Computed values

With Boltzmann equation in r2SCAN, with S's mass set to 79, we obtain for Zn<sub>3</sub>SeS<sub>2</sub> (Cc) (temperature: 300, mass of: S, mass: 79.0) a four-phonon scattering fraction for heat-carrying modes at 300 K from the Boltzmann transport equation with r2SCAN and an altered atomic mass for one element of 15.1 %, a mean free path Λ<sub>50</sub> at which the normalized cumulative κ<sub>lat</sub> reaches 0.5 (r²SCAN BTE, one element's mass modified, T = 300 K) of 119.1 nm, a κ<sub>ph</sub>,a (300 K, r2SCAN BTE, modified mass for one atomic species) of 19.72 W m⁻¹ K⁻¹, a b-axis lattice thermal conductivity at 300 K (BTE, r2SCAN) with the atomic mass of one element changed of 18.00 W m⁻¹ K⁻¹ and a κ<sub>L</sub> along c at 300 K (r2SCAN BTE, mass of one atomic species changed) of 19.44 W m⁻¹ K⁻¹.
Calculations on Mg2Cd2TeSe3 (C2) (temperature: 300, mass of: Mg, mass: 65.4) with Boltzmann equation in r2SCAN+rVV10, with Mg's mass set to 65.4 yield a four-phonon scattering fraction for heat-carrying modes at 300 K from the Boltzmann transport equation with r2SCAN and an altered atomic mass for one element of 17.0 %, a mean free path Λ<sub>50</sub> at which the normalized cumulative κ<sub>lat</sub> reaches 0.5 (r²SCAN BTE, one element's mass modified, T = 300 K) of 91.4 nm, a κ<sub>ph</sub>,a (300 K, r2SCAN BTE, modified mass for one atomic species) of 4.44 W m⁻¹ K⁻¹, a b-axis lattice thermal conductivity at 300 K (BTE, r2SCAN) with the atomic mass of one element changed of 4.31 W m⁻¹ K⁻¹ and a κ<sub>L</sub> along c at 300 K (r2SCAN BTE, mass of one atomic species changed) of 4.41 W m⁻¹ K⁻¹.
Calculations on HgCd2S3 (Cc) (temperature: 300, mass of: Hg, mass: 112.4) with Boltzmann equation in r2SCAN, with Hg's mass set to 112.4 yield a four-phonon scattering fraction for heat-carrying modes at 300 K from the Boltzmann transport equation with r2SCAN and an altered atomic mass for one element of 41.5 %, a mean free path Λ<sub>50</sub> at which the normalized cumulative κ<sub>lat</sub> reaches 0.5 (r²SCAN BTE, one element's mass modified, T = 300 K) of 27.0 nm, a κ<sub>ph</sub>,a (300 K, r2SCAN BTE, modified mass for one atomic species) of 1.97 W m⁻¹ K⁻¹, a b-axis lattice thermal conductivity at 300 K (BTE, r2SCAN) with the atomic mass of one element changed of 1.87 W m⁻¹ K⁻¹ and a κ<sub>L</sub> along c at 300 K (r2SCAN BTE, mass of one atomic species changed) of 1.99 W m⁻¹ K⁻¹.
With Boltzmann equation in r2SCAN, with S's mass set to 79, we obtain for Mg<sub>6</sub>Se<sub>5</sub>S (C2/m) (temperature: 300, mass of: S, mass: 79.0) a four-phonon scattering fraction for heat-carrying modes at 300 K from the Boltzmann transport equation with r2SCAN and an altered atomic mass for one element of 12.9 %, a mean free path Λ<sub>50</sub> at which the normalized cumulative κ<sub>lat</sub> reaches 0.5 (r²SCAN BTE, one element's mass modified, T = 300 K) of 37.4 nm, a κ<sub>ph</sub>,a (300 K, r2SCAN BTE, modified mass for one atomic species) of 6.79 W m⁻¹ K⁻¹, a b-axis lattice thermal conductivity at 300 K (BTE, r2SCAN) with the atomic mass of one element changed of 6.28 W m⁻¹ K⁻¹ and a κ<sub>L</sub> along c at 300 K (r2SCAN BTE, mass of one atomic species changed) of 6.68 W m⁻¹ K⁻¹.
Calculations on Cu2SiSe3 (Cc) (temperature: 300, mass of: Cu, mass: 6.9) with Boltzmann equation in r2SCAN+rVV10, with Cu's mass set to 6.9 yield a four-phonon scattering fraction for heat-carrying modes at 300 K from the Boltzmann transport equation with r2SCAN and an altered atomic mass for one element of 16.9 %, a mean free path Λ<sub>50</sub> at which the normalized cumulative κ<sub>lat</sub> reaches 0.5 (r²SCAN BTE, one element's mass modified, T = 300 K) of 121.5 nm, a κ<sub>ph</sub>,a (300 K, r2SCAN BTE, modified mass for one atomic species) of 11.48 W m⁻¹ K⁻¹, a b-axis lattice thermal conductivity at 300 K (BTE, r2SCAN) with the atomic mass of one element changed of 10.82 W m⁻¹ K⁻¹ and a κ<sub>L</sub> along c at 300 K (r2SCAN BTE, mass of one atomic species changed) of 10.71 W m⁻¹ K⁻¹.
Calculations on Cu<sub>6</sub>Zn<sub>3</sub>Sn<sub>3</sub>Se<sub>4</sub>S<sub>8</sub> (Cm) (temperature: 300, mass of: S, mass: 97.0) with Boltzmann equation in r2SCAN, with S's mass set to 97 yield a four-phonon scattering fraction for heat-carrying modes at 300 K from the Boltzmann transport equation with r2SCAN and an altered atomic mass for one element of 13.1 %, a mean free path Λ<sub>50</sub> at which the normalized cumulative κ<sub>lat</sub> reaches 0.5 (r²SCAN BTE, one element's mass modified, T = 300 K) of 138.7 nm, a κ<sub>ph</sub>,a (300 K, r2SCAN BTE, modified mass for one atomic species) of 6.42 W m⁻¹ K⁻¹, a b-axis lattice thermal conductivity at 300 K (BTE, r2SCAN) with the atomic mass of one element changed of 6.52 W m⁻¹ K⁻¹ and a κ<sub>L</sub> along c at 300 K (r2SCAN BTE, mass of one atomic species changed) of 5.66 W m⁻¹ K⁻¹.
With Boltzmann equation in r2SCAN+rVV10, with Hg's mass set to 112.4, we obtain for Ag<sub>3</sub>Hg<sub>2</sub>In<sub>3</sub>Te<sub>8</sub> (P-4) (temperature: 300, grain: 20, mass of: Hg, mass: 112.4) a four-phonon scattering fraction for heat-carrying modes at 300 K from the Boltzmann transport equation with r2SCAN and an altered atomic mass for one element of 36.7 %, a mean free path Λ<sub>50</sub> at which the normalized cumulative κ<sub>lat</sub> reaches 0.5 (r²SCAN BTE, one element's mass modified, T = 300 K) of 32.5 nm, a κ<sub>ph</sub>,a (300 K, r2SCAN BTE, modified mass for one atomic species) of 0.91 W m⁻¹ K⁻¹, a b-axis lattice thermal conductivity at 300 K (BTE, r2SCAN) with the atomic mass of one element changed of 0.91 W m⁻¹ K⁻¹, a κ<sub>L</sub> along c at 300 K (r2SCAN BTE, mass of one atomic species changed) of 0.87 W m⁻¹ K⁻¹ and a mean phonon thermal conductivity κ<sub>ph</sub> for 20 nm grains at 300 K from the Boltzmann transport equation with r2SCAN force constants and an altered mass for one atomic species of 0.46 W m⁻¹ K⁻¹.
Calculations on Ag2CuTaTe4 (P-42m, no. 111) (temperature: 300, mass of: Ag, mass: 300.0) with Boltzmann equation in r2SCAN+rVV10, with Ag's mass set to 300 yield a four-phonon scattering fraction for heat-carrying modes at 300 K from the Boltzmann transport equation with r2SCAN and an altered atomic mass for one element of 19.6 %, a mean free path Λ<sub>50</sub> at which the normalized cumulative κ<sub>lat</sub> reaches 0.5 (r²SCAN BTE, one element's mass modified, T = 300 K) of 166.1 nm, a κ<sub>ph</sub>,a (300 K, r2SCAN BTE, modified mass for one atomic species) of 2.23 W m⁻¹ K⁻¹, a b-axis lattice thermal conductivity at 300 K (BTE, r2SCAN) with the atomic mass of one element changed of 2.23 W m⁻¹ K⁻¹ and a κ<sub>L</sub> along c at 300 K (r2SCAN BTE, mass of one atomic species changed) of 2.47 W m⁻¹ K⁻¹.
With Boltzmann equation in r2SCAN+rVV10, with Cd's mass set to 50, we obtain for Mg<sub>2</sub>CdSe<sub>3</sub> (Cc) (temperature: 300, mass of: Cd, mass: 50.0) a four-phonon scattering fraction for heat-carrying modes at 300 K from the Boltzmann transport equation with r2SCAN and an altered atomic mass for one element of 18.8 %, a mean free path Λ<sub>50</sub> at which the normalized cumulative κ<sub>lat</sub> reaches 0.5 (r²SCAN BTE, one element's mass modified, T = 300 K) of 168.2 nm, a κ<sub>ph</sub>,a (300 K, r2SCAN BTE, modified mass for one atomic species) of 10.05 W m⁻¹ K⁻¹, a b-axis lattice thermal conductivity at 300 K (BTE, r2SCAN) with the atomic mass of one element changed of 9.29 W m⁻¹ K⁻¹ and a κ<sub>L</sub> along c at 300 K (r2SCAN BTE, mass of one atomic species changed) of 9.71 W m⁻¹ K⁻¹.
Calculations on SrAl<sub>4</sub>O<sub>7</sub> (C2/c) (temperature: 300, mass of: Sr, mass: 20.0) with Boltzmann equation in r2SCAN, with Sr's mass set to 20 yield a four-phonon scattering fraction for heat-carrying modes at 300 K from the Boltzmann transport equation with r2SCAN and an altered atomic mass for one element of 6.4 %, a mean free path Λ<sub>50</sub> at which the normalized cumulative κ<sub>lat</sub> reaches 0.5 (r²SCAN BTE, one element's mass modified, T = 300 K) of 45.0 nm, a κ<sub>ph</sub>,a (300 K, r2SCAN BTE, modified mass for one atomic species) of 10.04 W m⁻¹ K⁻¹, a b-axis lattice thermal conductivity at 300 K (BTE, r2SCAN) with the atomic mass of one element changed of 9.72 W m⁻¹ K⁻¹ and a κ<sub>L</sub> along c at 300 K (r2SCAN BTE, mass of one atomic species changed) of 15.12 W m⁻¹ K⁻¹.
Calculations on Mg2HgTe3 (Cc) (temperature: 300, grain: 20, mass of: Hg, mass: 112.4) with Boltzmann equation in r2SCAN+rVV10, with Hg's mass set to 112.4 yield a four-phonon scattering fraction for heat-carrying modes at 300 K from the Boltzmann transport equation with r2SCAN and an altered atomic mass for one element of 27.4 %, a mean free path Λ<sub>50</sub> at which the normalized cumulative κ<sub>lat</sub> reaches 0.5 (r²SCAN BTE, one element's mass modified, T = 300 K) of 92.0 nm, a κ<sub>ph</sub>,a (300 K, r2SCAN BTE, modified mass for one atomic species) of 1.78 W m⁻¹ K⁻¹, a b-axis lattice thermal conductivity at 300 K (BTE, r2SCAN) with the atomic mass of one element changed of 1.53 W m⁻¹ K⁻¹, a κ<sub>L</sub> along c at 300 K (r2SCAN BTE, mass of one atomic species changed) of 1.79 W m⁻¹ K⁻¹ and a mean phonon thermal conductivity κ<sub>ph</sub> for 20 nm grains at 300 K from the Boltzmann transport equation with r2SCAN force constants and an altered mass for one atomic species of 0.63 W m⁻¹ K⁻¹.
Calculations on MgHg<sub>2</sub>Te<sub>3</sub> (Cc) (temperature: 300, mass of: Hg, mass: 65.4) with Boltzmann equation in r2SCAN+rVV10, with Hg's mass set to 65.4 yield a four-phonon scattering fraction for heat-carrying modes at 300 K from the Boltzmann transport equation with r2SCAN and an altered atomic mass for one element of 38.5 %, a mean free path Λ<sub>50</sub> at which the normalized cumulative κ<sub>lat</sub> reaches 0.5 (r²SCAN BTE, one element's mass modified, T = 300 K) of 15.9 nm, a κ<sub>ph</sub>,a (300 K, r2SCAN BTE, modified mass for one atomic species) of 0.80 W m⁻¹ K⁻¹, a b-axis lattice thermal conductivity at 300 K (BTE, r2SCAN) with the atomic mass of one element changed of 0.75 W m⁻¹ K⁻¹ and a κ<sub>L</sub> along c at 300 K (r2SCAN BTE, mass of one atomic species changed) of 0.82 W m⁻¹ K⁻¹.